r2SCAN gives tetragonal gallium rhodium tantalum oxide GaRhTaO6 in P42nm a formation energy of -2.03 eV atom⁻¹.
r2SCAN gives monoclinic potassium platinum oxide K4PtO4 in C2/m a formation energy of -1.28 eV atom⁻¹.
r2SCAN predicts that tetragonal intermetallic CaZn8 in I4/mmm has a formation energy of -0.03 eV atom⁻¹.
r2SCAN gives cubic intermetallic LaMgAuZn in F-43m a formation energy of -0.55 eV atom⁻¹.
r2SCAN predicts that monoclinic niobium chromium aluminum carbide Nb4Cr2Al3C3 in C2/c has a formation energy of -0.41 eV atom⁻¹.
r2SCAN predicts that orthorhombic thallium barium oxide Tl2Ba2O5 in Pnma has a formation energy of -1.77 eV atom⁻¹.
r2SCAN gives monoclinic intermetallic V6W3Mo in P21/m a formation energy of -0.08 eV atom⁻¹.
r2SCAN predicts that monoclinic K3VO2(SO4)2 in P21 has a formation energy of -2.06 eV atom⁻¹.
r2SCAN predicts that PdPt2Cu6 in R-3m has a formation energy of -0.08 eV atom⁻¹.
r2SCAN gives YCu4Ga in Cmmm a formation energy of -0.32 eV atom⁻¹.
r2SCAN+rVV10 gives triclinic C10H10CuN2O6P2 in P-1 a formation energy of -0.58 eV atom⁻¹.
r2SCAN predicts that rhombohedral intermetallic BaZnAl2 in R-3m has a formation energy of -0.20 eV atom⁻¹.
r2SCAN gives hexagonal strontium iridium boride SrIr3B2 in P6/mmm a formation energy of -0.57 eV atom⁻¹.
r2SCAN+U+rVV10 gives trigonal rubidium molybdenum chloride Rb3MoCl6 in P-31c a formation energy of -1.88 eV atom⁻¹.
In experiments on MnF2 (P42/mnm), the formation enthalpy is -189 kcal/mol, or -2.732 eV/atom (298 K). r2SCAN+U predicts that MnF2 in P42/nmc has a formation energy of -2.93 eV atom⁻¹.
r2SCAN+rVV10 gives monoclinic C10H14ClN5O4 in P21/m a formation energy of -0.40 eV atom⁻¹.
r2SCAN gives orthorhombic LaCe2Pd4Ge2Si2 in Immm a formation energy of -0.97 eV atom⁻¹.
r2SCAN gives cubic cerium rhodium silicide Ce2Rh15Si7 in Pm-3m a formation energy of -0.91 eV atom⁻¹.
r2SCAN gives triclinic molybdenum aluminum germanide Mo2AlGe3 in P1 a formation energy of -0.19 eV atom⁻¹.
r2SCAN gives triclinic Rb3Ag(PO4)2 in P-1 a formation energy of -2.03 eV atom⁻¹.
r2SCAN gives cubic rubidium silver plutonium oxide Rb4AgPu3O12 in Im-3m a formation energy of -2.33 eV atom⁻¹.
r2SCAN+rVV10 predicts that triclinic TlSe2F9 in P-1 has a formation energy of -1.88 eV atom⁻¹.
r2SCAN gives SrPdAsO6 in P312 a formation energy of -1.45 eV atom⁻¹.
r2SCAN gives VFe6Si5 in Immm a formation energy of -0.30 eV atom⁻¹.
r2SCAN gives BaAuZn in Immm a formation energy of -0.57 eV atom⁻¹.
r2SCAN predicts that GaGe4V20S40 in I-4 has a formation energy of -1.06 eV atom⁻¹.
r2SCAN+rVV10 predicts that TlInSnBr6 in P312 has a formation energy of -0.90 eV atom⁻¹.
r2SCAN+rVV10 predicts that monoclinic potassium strontium indium arsenide KSrInAs2 in C2/m has a formation energy of -0.84 eV atom⁻¹.
r2SCAN predicts that monoclinic intermetallic Y4FeAg in C2/c has a formation energy of -0.02 eV atom⁻¹.
r2SCAN gives tetragonal intermetallic CaYAuGa in P4mm a formation energy of -0.72 eV atom⁻¹.
r2SCAN gives SrZn4Si3 in P4/mmm a formation energy of -0.19 eV atom⁻¹.
r2SCAN+rVV10 gives monoclinic rubidium cadmium uranium telluride Rb2CdU2Te6 in C2/m a formation energy of -0.98 eV atom⁻¹.